Computed values

orthorhombic InKP₂S₆ (space group Imm2) / MS2 / me*: 0.80 m₀
tetragonal NiPd₃Zn₂ (space group P4/mmm) / DFT-r2SCAN / magnetic moment per atom: 0.2 Bohr magnetons per atom